Computed values

crystal; space group; case; method; remark; result
PtSi; Pnma; free-standing 0.56 nm thick (100) film, 8 atomic layers, both faces Si-terminated and cut 0.96 Å above the next Pt layer, 300 K, current along [001]; RPBE on rescaled r2SCAN geometries; not checked against measurements; "G_ball/W (ΔEF = -0.2 eV) 6.38 G₀/nm; G_ball/W (ΔEF = -0.1 eV) 6.36 G₀/nm; G_ball/W (ΔEF = +0.1 eV) 3.41 G₀/nm; G_ball/W (ΔEF = +0.2 eV) 2.77 G₀/nm"
Ta; Im-3m; free-standing 1.15 nm thick (111) film, 12 atomic layers, 300 K, current along [1-21]; PBEsol + non-self-consistent spin-orbit coupling on rescaled r2SCAN geometries; "not checked against measurements; functionals differ widely on its moments"; "G_ball/W (ΔEF = -0.2 eV) 10.2 G₀/nm; G_ball/W (ΔEF = -0.1 eV) 8.58 G₀/nm; G_ball/W (ΔEF = +0.1 eV) 6.29 G₀/nm; G_ball/W (ΔEF = +0.2 eV) 7.10 G₀/nm"
TiN; Fm-3m; free-standing 2.96 nm thick (100) film, 14 atomic layers, 300 K, current along [011]; PBEsol on rescaled r2SCAN geometries; not checked against measurements; "conductance per unit width in the ballistic limit 45.9 G₀/nm; ballistic Landauer conductance per cross-sectional area G/A 1.21 ×10¹⁵ S/m²; per-area ballistic conductance ratio (G/A)/(G/A)_bulk 0.953; bulk-normalized conductivity (CRTA, same τ as bulk) 0.916"
Rh; Fm-3m, no. 225; unsupported (111) film with a thickness of 0.66 nm, made, 3 atomic layers, with 8 O atoms/nm² adsorbed in an ordered layer on the top face, 300 K, current along [10-1]; PBEsol on rescaled r2SCAN geometries; "not checked against measurements; functionals differ widely on its moments"; "G_ball/W (ΔEF = -0.2 eV) 13.9 G₀/nm; G_ball/W (ΔEF = -0.1 eV) 12.7 G₀/nm; G_ball/W (ΔEF = +0.1 eV) 12.6 G₀/nm; G_ball/W (ΔEF = +0.2 eV) 12.2 G₀/nm"
CoSi; P213; free-standing 2.41 nm thick (100) film, 44 atomic layers, both faces Co/Si-terminated and cut 0.87 Å above the next Co/Si layer, 300 K, current along the less conductive in-plane <100> axis; r²SCAN; "not checked against measurements; magnetic here, unlike the bulk, perhaps spuriously; functionals differ widely on its moments"; "G_ball/W (ΔEF = -0.2 eV) 6.04 G₀/nm; G_ball/W (ΔEF = -0.1 eV) 4.09 G₀/nm; G_ball/W (ΔEF = +0.1 eV) 4.21 G₀/nm; G_ball/W (ΔEF = +0.2 eV) 4.81 G₀/nm"
Al3Sc; Pm-3m, no. 221; unsupported (111) film with a thickness of 0.47 nm, made, 2 atomic layers, 300 K, current along [1-21]; PBEsol on rescaled r2SCAN geometries; not checked against measurements; "G_ball/W (ΔEF = -0.2 eV) 5.86 G₀/nm; G_ball/W (ΔEF = -0.1 eV) 5.45 G₀/nm; G_ball/W (ΔEF = +0.1 eV) 4.90 G₀/nm; G_ball/W (ΔEF = +0.2 eV) 4.50 G₀/nm"
Al3Ti; I4/mmm, no. 139; unsupported (112) film with a thickness of 0.69 nm, made, D022 structure, 3 atomic layers, 300 K, current along [1-10]; PBEsol on rescaled r2SCAN geometries; "not checked against measurements; functionals differ widely on its moments"; "conductance per unit width in the ballistic limit 4.85 G₀/nm; ballistic Landauer conductance per cross-sectional area G/A 0.549 ×10¹⁵ S/m²; per-area ballistic conductance ratio (G/A)/(G/A)_bulk 1.12; bulk-normalized conductivity (CRTA, same τ as bulk) 0.533"
Ag; Fm-3m, no. 225; unsupported (111) film with a thickness of 4.03 nm, made, 17 atomic layers, 300 K, current along [10-1]; r²SCAN; not checked against measurements; "G_ball/W (ΔEF = -0.2 eV) 45.5 G₀/nm; G_ball/W (ΔEF = -0.1 eV) 45.9 G₀/nm; G_ball/W (ΔEF = +0.1 eV) 46.7 G₀/nm; G_ball/W (ΔEF = +0.2 eV) 47.1 G₀/nm"
NiSi; Pnma, no. 62; unsupported (001) film with a thickness of 0.84 nm, made, 12 atomic layers, both faces Si-terminated and cut 0.59 Å above the next Ni layer, 300 K, current along [100]; r²SCAN; "not checked against measurements; a slightly lower magnetic state may exist"; "G_ball/W (ΔEF = -0.2 eV) 4.41 G₀/nm; G_ball/W (ΔEF = -0.1 eV) 4.65 G₀/nm; G_ball/W (ΔEF = +0.1 eV) 6.22 G₀/nm; G_ball/W (ΔEF = +0.2 eV) 6.56 G₀/nm"
IrAl; Pm-3m, no. 221; unsupported (110) film with a thickness of 1.06 nm, made, 5 atomic layers, with 7.9 F atoms/nm² adsorbed in an ordered layer on the top face, 300 K, current along [1-10]; r²SCAN; not checked against measurements; "G_ball/W (ΔEF = -0.2 eV) 5.44 G₀/nm; G_ball/W (ΔEF = -0.1 eV) 5.21 G₀/nm; G_ball/W (ΔEF = +0.1 eV) 4.66 G₀/nm; G_ball/W (ΔEF = +0.2 eV) 4.20 G₀/nm"
Ir; Fm-3m, no. 225; unsupported (111) film with a thickness of 0.67 nm, made, 3 atomic layers, with 7.8 Cl atoms/nm² adsorbed in an ordered layer on the top face, 300 K, current along [1-21]; r²SCAN; "not checked against measurements; the adsorbed atoms are so close that they probably repel and overlap"; "conductance per unit width in the ballistic limit 14.0 G₀/nm; ballistic Landauer conductance per cross-sectional area G/A 1.63 ×10¹⁵ S/m²; per-area ballistic conductance ratio (G/A)/(G/A)_bulk 0.818; bulk-normalized conductivity (CRTA, same τ as bulk) 0.624; ballistic conductance relative to the clean film along the same crystal direction 0.795"
NbAs; I41md, no. 109; unsupported (100) film with a thickness of 0.69 nm, made, 4 atomic layers, with 2.4 H atoms/nm² adsorbed in an ordered layer on the top face, 300 K, current along [010]; r²SCAN; "not checked against measurements; a slightly lower magnetic state may exist"; "conductance per unit width in the ballistic limit 3.25 G₀/nm; ballistic Landauer conductance per cross-sectional area G/A 0.363 ×10¹⁵ S/m²; per-area ballistic conductance ratio (G/A)/(G/A)_bulk 7.20; bulk-normalized conductivity (CRTA, same τ as bulk) 3.28"
W; Im-3m, no. 229; unsupported (111) film with a thickness of 0.73 nm, made, 8 atomic layers, 300 K, current along [1-21]; PBEsol on rescaled r2SCAN geometries; "not checked against measurements; functionals differ widely on its moments"; "conductance per unit width in the ballistic limit 7.10 G₀/nm; ballistic Landauer conductance per cross-sectional area G/A 0.755 ×10¹⁵ S/m²; per-area ballistic conductance ratio (G/A)/(G/A)_bulk 0.800; bulk-normalized conductivity (CRTA, same τ as bulk) 0.236"
CuAl2; I4/mcm, no. 140; unsupported (110) film with a thickness of 1.84 nm, made, 17 atomic layers, both faces Al-terminated and cut 1.35 Å above the next Al layer, with 4.9 H atoms/nm² adsorbed in an ordered layer on the top face, 300 K, current along [001]; PBEsol on rescaled r2SCAN geometries; not checked against measurements; "conductance per unit width in the ballistic limit 17.5 G₀/nm; ballistic Landauer conductance per cross-sectional area G/A 0.738 ×10¹⁵ S/m²; per-area ballistic conductance ratio (G/A)/(G/A)_bulk 0.645; bulk-normalized conductivity (CRTA, same τ as bulk) 0.471; ballistic conductance relative to the clean film along the same crystal direction 0.849"
NiSi2; Fm-3m; free-standing 0.72 nm thick (100) film, 5 atomic layers, both faces Si-terminated, 300 K, current along [001]; PBEsol on rescaled r2SCAN geometries; not checked against measurements; "G_ball/W (ΔEF = -0.2 eV) 9.97 G₀/nm; G_ball/W (ΔEF = -0.1 eV) 9.95 G₀/nm; G_ball/W (ΔEF = +0.1 eV) 9.65 G₀/nm; G_ball/W (ΔEF = +0.2 eV) 9.62 G₀/nm"
CoSi2; Fm-3m, no. 225; unsupported (100) film with a thickness of 3.1 nm, made, 23 atomic layers, both faces Si-terminated, 300 K, current along [011]; PBEsol on rescaled r2SCAN geometries; not checked against measurements; "conductance per unit width in the ballistic limit 31.6 G₀/nm; ballistic Landauer conductance per cross-sectional area G/A 0.791 ×10¹⁵ S/m²; per-area ballistic conductance ratio (G/A)/(G/A)_bulk 0.984; bulk-normalized conductivity (CRTA, same τ as bulk) 0.872"
Cu; Fm-3m, no. 225; unsupported (111) film with a thickness of 0.62 nm, made, 3 atomic layers, with 9 F atoms/nm² adsorbed in an ordered layer on the top face, 300 K, current along [1-21]; PBEsol on rescaled r2SCAN geometries; not checked against measurements; "conductance per unit width in the ballistic limit 7.78 G₀/nm; ballistic Landauer conductance per cross-sectional area G/A 0.976 ×10¹⁵ S/m²; per-area ballistic conductance ratio (G/A)/(G/A)_bulk 0.858; bulk-normalized conductivity (CRTA, same τ as bulk) 0.647; ballistic conductance relative to the clean film along the same crystal direction 0.810"
MoSi2; I4/mmm; free-standing 0.78 nm thick (001) film, 6 atomic layers, both faces Si-terminated and cut 1.29 Å above the next Mo layer, 300 K, current along [110]; r²SCAN; "not checked against measurements; very sensitive to the Fermi level"; "G_ball/W (ΔEF = -0.2 eV) 7.82 G₀/nm; G_ball/W (ΔEF = -0.1 eV) 4.74 G₀/nm; G_ball/W (ΔEF = +0.1 eV) 3.88 G₀/nm; G_ball/W (ΔEF = +0.2 eV) 5.14 G₀/nm"
Mo; Im-3m, no. 229; unsupported (110) film with a thickness of 1.78 nm, made, 8 atomic layers, with 7.1 N atoms/nm² adsorbed in an ordered layer on the top face, 300 K, current along [1-1-1]; PBEsol on rescaled r2SCAN geometries; not checked against measurements; "G_ball/W (ΔEF = -0.2 eV) 23.4 G₀/nm; G_ball/W (ΔEF = -0.1 eV) 23.7 G₀/nm; G_ball/W (ΔEF = +0.1 eV) 23.2 G₀/nm; G_ball/W (ΔEF = +0.2 eV) 24.9 G₀/nm"
Os; P63/mmc, no. 194; unsupported (0001) film with a thickness of 0.65 nm, made, 3 atomic layers, 300 K, current along [11-20]; PBEsol on rescaled r2SCAN geometries; not checked against measurements; "G_ball/W (ΔEF = -0.2 eV) 10.3 G₀/nm; G_ball/W (ΔEF = -0.1 eV) 11.9 G₀/nm; G_ball/W (ΔEF = +0.1 eV) 12.8 G₀/nm; G_ball/W (ΔEF = +0.2 eV) 12.9 G₀/nm"
TiAl; P4/mmm, no. 123; unsupported (001) film with a thickness of 1.83 nm, made, indices of the four-atom cell, 9 atomic layers, both faces Al-terminated, 300 K, current along [1-10]; r²SCAN; not checked against measurements; "conductance per unit width in the ballistic limit 15.6 G₀/nm; ballistic Landauer conductance per cross-sectional area G/A 0.661 ×10¹⁵ S/m²; per-area ballistic conductance ratio (G/A)/(G/A)_bulk 0.786; bulk-normalized conductivity (CRTA, same τ as bulk) 0.731"
TaP; I41md, no. 109; unsupported (001) film with a thickness of 1.71 nm, made, 12 atomic layers, unlike faces with the top one Ta-terminated, 300 K, current along the more conductive in-plane <100> axis; r²SCAN; "not checked against measurements; magnetic here, unlike the bulk, perhaps spuriously; functionals differ widely on its moments"; "conductance per unit width in the ballistic limit 7.19 G₀/nm; ballistic Landauer conductance per cross-sectional area G/A 0.326 ×10¹⁵ S/m²; per-area ballistic conductance ratio (G/A)/(G/A)_bulk 6.38; bulk-normalized conductivity (CRTA, same τ as bulk) 4.63; percentage of ballistic conductance carried by majority-spin electrons 45 %"
TaN; P-6m2, no. 187; unsupported (10-10) film with a thickness of 0.76 nm, made, 6 atomic layers, unlike faces with the top one Ta-terminated, 300 K, current along [0001]; PBEsol + non-self-consistent spin-orbit coupling on rescaled r2SCAN geometries; not checked against measurements; "conductance per unit width in the ballistic limit 4.13 G₀/nm; ballistic Landauer conductance per cross-sectional area G/A 0.421 ×10¹⁵ S/m²; per-area ballistic conductance ratio (G/A)/(G/A)_bulk 28.3; bulk-normalized conductivity (CRTA, same τ as bulk) 25.1"
RhAl; Pm-3m, no. 221; unsupported (110) film with a thickness of 1.05 nm, made, 5 atomic layers, with 8 F atoms/nm² adsorbed in an ordered layer on the top face, 300 K, current along [001]; PBEsol on rescaled r2SCAN geometries; not checked against measurements; "G_ball/W (ΔEF = -0.2 eV) 9.73 G₀/nm; G_ball/W (ΔEF = -0.1 eV) 8.91 G₀/nm; G_ball/W (ΔEF = +0.1 eV) 6.90 G₀/nm; G_ball/W (ΔEF = +0.2 eV) 6.55 G₀/nm"
RuAl; Pm-3m, no. 221; unsupported (100) film with a thickness of 3.13 nm, made, 21 atomic layers, both faces Al-terminated, 300 K, current along [010]; r²SCAN; not checked against measurements; "G_ball/W (ΔEF = -0.2 eV) 51.5 G₀/nm; G_ball/W (ΔEF = -0.1 eV) 47.6 G₀/nm; G_ball/W (ΔEF = +0.1 eV) 40.0 G₀/nm; G_ball/W (ΔEF = +0.2 eV) 35.0 G₀/nm"
NiAl; Pm-3m, no. 221; unsupported (100) film with a thickness of 0.72 nm, made, 5 atomic layers, both faces Al-terminated, 300 K, current along [010]; RPBE on rescaled r2SCAN geometries; "not checked against measurements; a slightly lower magnetic state may exist"; "conductance per unit width in the ballistic limit 11.8 G₀/nm; ballistic Landauer conductance per cross-sectional area G/A 1.26 ×10¹⁵ S/m²; per-area ballistic conductance ratio (G/A)/(G/A)_bulk 1.30; bulk-normalized conductivity (CRTA, same τ as bulk) 1.17"
Mo2N; I41/amd, no. 141; unsupported (101) film with a thickness of 0.37 nm, made, 6 atomic layers, both faces Mo-terminated and cut 0.94 Å above the next Mo/N layer, 300 K, current along [010]; RPBE on rescaled r2SCAN geometries; not checked against measurements; "G_ball/W (ΔEF = -0.2 eV) 3.61 G₀/nm; G_ball/W (ΔEF = -0.1 eV) 3.48 G₀/nm; G_ball/W (ΔEF = +0.1 eV) 2.78 G₀/nm; G_ball/W (ΔEF = +0.2 eV) 2.37 G₀/nm"
Ru; P63/mmc, no. 194; unsupported (0001) film with a thickness of 2.99 nm, made, 14 atomic layers, with 7.9 O atoms/nm² adsorbed in an ordered layer on the top face, 300 K, current along [11-20]; PBEsol on rescaled r2SCAN geometries; "not checked against measurements; a slightly lower magnetic state may exist"; "conductance per unit width in the ballistic limit 49.9 G₀/nm; ballistic Landauer conductance per cross-sectional area G/A 1.30 ×10¹⁵ S/m²; per-area ballistic conductance ratio (G/A)/(G/A)_bulk 0.886; bulk-normalized conductivity (CRTA, same τ as bulk) 0.684; ballistic conductance relative to the clean film along the same crystal direction 0.861"
Au; Fm-3m, no. 225; unsupported (100) film with a thickness of 0.62 nm, made, 3 atomic layers, 300 K, current along [001]; r²SCAN; not checked against measurements; "conductance per unit width in the ballistic limit 7.77 G₀/nm; ballistic Landauer conductance per cross-sectional area G/A 0.972 ×10¹⁵ S/m²; per-area ballistic conductance ratio (G/A)/(G/A)_bulk 1.12; bulk-normalized conductivity (CRTA, same τ as bulk) 1.10"
NbP; I41md; free-standing 1.09 nm thick (112) film, 10 atomic layers, unlike faces with the top one Nb-terminated, 300 K, current along [1-10]; PBEsol on rescaled r2SCAN geometries; "not checked against measurements; functionals differ widely on its moments"; "G_ball/W (ΔEF = -0.2 eV) 3.49 G₀/nm; G_ball/W (ΔEF = -0.1 eV) 3.42 G₀/nm; G_ball/W (ΔEF = +0.1 eV) 3.61 G₀/nm; G_ball/W (ΔEF = +0.2 eV) 3.78 G₀/nm"
ZrN; Fm-3m, no. 225; unsupported (100) film with a thickness of 0.69 nm, made, 3 atomic layers, 300 K, current along [011]; RPBE on rescaled r2SCAN geometries; not checked against measurements; "conductance per unit width in the ballistic limit 8.74 G₀/nm; ballistic Landauer conductance per cross-sectional area G/A 0.978 ×10¹⁵ S/m²; per-area ballistic conductance ratio (G/A)/(G/A)_bulk 0.879; bulk-normalized conductivity (CRTA, same τ as bulk) 0.781"
Pt; Fm-3m, no. 225; unsupported (110) film with a thickness of 1.8 nm, made, 13 atomic layers, 300 K, current along [001]; RPBE on rescaled PBEsol geometries; not checked against measurements; "conductance per unit width in the ballistic limit 37.6 G₀/nm; ballistic Landauer conductance per cross-sectional area G/A 1.59 ×10¹⁵ S/m²; per-area ballistic conductance ratio (G/A)/(G/A)_bulk 0.771; bulk-normalized conductivity (CRTA, same τ as bulk) 0.589"